Simulation summary

[r2SCAN+rVV10] amorphous SiO2 with 4.1 OH per nm², etch step (*O)3Si(OH) + HCl(g) → (*O)3SiCl + H2O(g) (HCl replacing OH), at a site where one Si atom starts bonded to O at 1.60, O at 1.63, O at 1.64, O at 1.64 Å, 1.45 nm² cell (remark: one patch of a glass that a learned potential made; one site of one small amorphous model; the surface is metastable, as it has a lower form): length of the newly formed Si-Cl bond in the product = 2.03 Å